Calculated properties

A surface Hf atom (bonded to 4 O and 2 F, and to O of the adsorbate; 1.0 Å below the adsorbate-free surface's top heavy atom) beside intact adsorbed acetic acid on fluorinated monoclinic HfO2(001), with 7.6 bridging F per nm² (coverage 0.95 per nm²) was studied in r²SCAN ΔSCF on r²SCAN+rVV10 geometries (remark: its lab check passed, but had no case like this; one of several forms of this termination; the surface is metastable, as it has a lower form; less sure for a transition metal in a compound), where its Hf 4f7/2 core-level shift with respect to the substrate line equals 0.29 eV, its initial-state component of the Hf 4f7/2 binding energy shift with respect to the substrate line equals 0.00 eV and its Hf 4f7/2 XPS shift due to final-state effects, measured from the substrate's own peak equals 0.29 eV.